RhAl (space group Pm-3m), substitutional Ti on the Rh sublattice at an anti-phase boundary on (110), displacement vector 1/2[1-11], after lateral displacement from the ideal structure by r2SCAN => local magnetic moment on Ti in the bulk-like region away from the fault 1.28 μ_B